DFT results

compound  symmetry  system  theory  remark  result
an isolated pair of neutral I and Bi atoms  -  lowest electronic state found, the interaction energy over the bare nuclei's repulsion  scalar-relativistic r²SCAN  not checked against measurements; lacks spin-orbit coupling, which matters here  φ(r = 2 Å) 0.000188; φ(r = 2.2 Å) 3.42e-05; φ(r = 2.4 Å) -4.92e-05; φ(r = 2.6 Å) -8.99e-05
ruthenium metal (Ru)  P6₃/mmc, hexagonal  [0001] tensile test under a steady hydrostatic tensile preload of 2 GPa, otherwise free to deform, stress and strain zeroed after preloading  r2SCAN  past the first instability in r2SCAN  smallest ruthenium–ruthenium separation at maximum stress between atoms that were neighbours at zero strain 2.63 angstrom; longest Ru–Ru bond length at peak stress (bonds as defined in the unstrained crystal) 2.93 angstrom
wurtzite AlN with B on 16.7% of the cation sites, with the dopants confined to every second basal plane  -  stress-free, Al40B8N48 cell, single domain  r²SCAN+rVV10  not checked against measurements  e33 1.54 C m⁻²; e31 -0.44 C m⁻²; e15 -0.20 C m⁻²; e31,eff of a substrate-clamped thin film -0.87 C m⁻²
NiCl₂ (bulk)  R-3m  etch reaction NiCl2(s) + Hhfac(g) → NiCl(hfac)(g) + HCl(g)  ωB97M-V//r²SCAN+rVV10  only r2SCAN+rVV10 has a lab check's verdict  energy of the overall reaction per atom removed 2.34 eV
gas-phase ion-pair formation e⁻ + Cr(acac) → Cr⁺ + acac⁻ + e⁻  -  acac: acetylacetonato  ωB97M-V//ωB97X-D3(BJ)  not checked against measurements  0 K thermochemical limit for the reaction 7.54 eV
wurtzite AlN  P63mc  interstitial P, charge -1, no free-carrier scattering, 1e20 defects/cm³  HSE06 (partly with r²SCAN force constants) + T-matrix and Boltzmann transport  the same calculation in r2SCAN missed its lab check on dopants that give free carriers; the defect's scattering is probably a little low  defect contribution to the mean phonon scattering rate at 2 THz 10 ns⁻¹; defect contribution to the mean phonon scattering rate at 3 THz 330 ns⁻¹; defect contribution to the mean phonon scattering rate at 4 THz 200 ns⁻¹; defect contribution to the mean phonon scattering rate at 6 THz 180 ns⁻¹; defect contribution to the mean phonon scattering rate at 8 THz 170 ns⁻¹; defect contribution to the mean phonon scattering rate at 12 THz 170 ns⁻¹
lanthanum lead arsenide La₅Pb₃As  P6₃/mcm, hexagonal  geometry optimized at the r²SCAN level  PBEsol + Boltzmann transport with a constant mean free path  not checked against measurements; its Fermi surface is small, so slight doping could change this greatly  transverse orbital magnetoresistance Δρ/ρ at Bλ = 100 T nm (averaged over three axes) 7.8 %; transverse orbital magnetoresistance Δρ/ρ at Bλ = 1000 T nm (averaged over three axes) 200 %; longitudinal orbital magnetoresistance Δρ/ρ at Bℓ = 100 T nm, averaged over three axes 2.9 %; longitudinal orbital magnetoresistance Δρ/ρ at Bℓ = 1000 T nm, averaged over three axes 31 %
the reaction HCN* → CH* + N* on Ni(111)  -  -  harmonic transition-state theory on r²SCAN+rVV10//rev-vdW-DF2  the same calculation in rev-vdW-DF2 missed its lab check on barriers  log₁₀ of the forward rate constant kf (s⁻¹) at 200 °C -2.1; log₁₀ of the forward rate constant kf (s⁻¹) at 300 °C 0.5; log₁₀ of the forward rate constant kf (s⁻¹) at 400 °C 2.4; log10 of the reverse rate constant in s⁻¹ at 300 °C, per site at unit coverages 3.4; base-10 logarithm of the reactive sticking coefficient at 300 °C -0.2